{"formula": "orthorhombic HfNb4", "sg": "#69", "xc": "PET-MAD-S 1.6 (machine-learned potential)", "highest Gamma-point phonon wavenumber of the calculated cell [1/cm]": 190.7}
{"formula": "orthorhombic Au2LaSnZn", "sg": "#22", "xc": "MACE-MPA-0 (machine-learned potential)", "highest Gamma-point phonon wavenumber of the calculated cell [1/cm]": 164.5}
{"formula": "triclinic F6FeIn", "sg": "#2", "case": "-1.5% uniaxial strain along [11-20]", "xc": "DFT (PBEsol)", "highest Gamma-point phonon wavenumber of the calculated cell [1/cm]": 590.7, "maximum spin magnetic moment on a single atom [μB]": 4.039, "ΔE vs. the undeformed cell [meV atom⁻¹]": 0.261, "uniaxial stress (tension positive) [GPa]": -0.399}
{"formula": "CoSnGe", "sg": "F-43m", "xc": "SevenNet-0 (machine-learned potential)", "highest Gamma-point phonon wavenumber of the calculated cell [1/cm]": 159.0, "CoSn2–CoGe2 mixing energy (Fm-3m endmembers as reference) [meV atom⁻¹]": 42.79}
{"formula": "monoclinic Li2S3Si", "sg": "#9", "xc": "r2SCAN meta-GGA", "highest Gamma-point phonon wavenumber of the calculated cell [1/cm]": 595.7}
{"formula": "rhombohedral sodium niobium oxide", "sg": "#160", "xc": "DFT (PBEsol)", "highest Gamma-point phonon wavenumber of the calculated cell [1/cm]": 931.8}
{"formula": "MgHfO3", "sg": "R-3", "xc": "r2SCAN meta-GGA", "highest Gamma-point phonon wavenumber of the calculated cell [1/cm]": 674.8}
{"formula": "monoclinic AlInTe3", "sg": "#12", "xc": "HSE06+D3(BJ)", "highest Gamma-point phonon wavenumber of the calculated cell [1/cm]": 348.6}
{"formula": "Hg6SeSTe4", "sg": "C2", "xc": "HSE06 hybrid DFT", "highest Gamma-point phonon wavenumber of the calculated cell [1/cm]": 331.4, "Hg3SeTe2–Hg3STe2 mixing energy (C2 endmembers as reference) [meV atom⁻¹]": 0.339}
{"formula": "rhombohedral Ge3In4O14Si", "sg": "#166", "xc": "r2SCAN meta-GGA", "highest Gamma-point phonon wavenumber of the calculated cell [1/cm]": 852.1}
{"formula": "AgMnInS3", "sg": "P1", "case": "-1% biaxial strain in the (001) plane", "xc": "DFT (PBEsol)", "highest Gamma-point phonon wavenumber of the calculated cell [1/cm]": 337.5, "maximum spin magnetic moment on a single atom [μB]": 3.933, "ΔE vs. the undeformed cell [meV atom⁻¹]": 1.119, "mean biaxial stress (tension positive) [GPa]": -0.798}
{"formula": "monoclinic Ba3CdMg2O6", "sg": "#5", "xc": "HSE06 hybrid DFT", "highest Gamma-point phonon wavenumber of the calculated cell [1/cm]": 621.1, "BaMgO2–BaCdO2 mixing energy (P3121 endmembers as reference) [meV atom⁻¹]": 2.356}
{"formula": "monoclinic aluminium sulfide", "sg": "#9", "xc": "DFT (PBEsol)", "highest Gamma-point phonon wavenumber of the calculated cell [1/cm]": 497.3}
{"formula": "monoclinic CsF5K2Rb2", "sg": "#12", "xc": "DFT (PBEsol)", "highest Gamma-point phonon wavenumber of the calculated cell [1/cm]": 242.9, "CsRb4F5–CsK4F5 mixing energy (C2/m endmembers as reference) [meV atom⁻¹]": 2.509}
{"formula": "orthorhombic silicon mononitride", "sg": "#58", "xc": "DFT (PBEsol)", "highest Gamma-point phonon wavenumber of the calculated cell [1/cm]": 984.0}
{"formula": "tetragonal CdNa2S4Sn", "sg": "#82", "xc": "DFT (PBEsol)", "highest Gamma-point phonon wavenumber of the calculated cell [1/cm]": 343.5}